DFT results

Compound	Case	Functional	Remark	Decades of uptake selectivity, TiN(100) over SiO₂, at 150 °C	Decades of uptake selectivity, TiN(100) over SiO₂, at 250 °C	Decades of uptake selectivity, TiN(100) over SiO₂, at 350 °C
bare TiN(100) vs. amorphous SiO₂ (4.1 OH nm⁻²)	initial uptake of bis(cyclopentadienyl)ruthenium after the inhibitor acetylacetone (enol) (100 Pa; a full layer wherever it stays), precursor pressure of 10 Pa	transition-state theory on r2SCAN+rVV10 (no better than guessing on published processes)	this method missed its lab check on sticking probabilities; first steps on ideal surfaces, not a film's selectivity; one patch of a glass that a learned potential made; the slab has a lower form; this approach missed its lab check on selectivity; uptake on TiN(100) may be too low	-43.4	-35.9	-30.7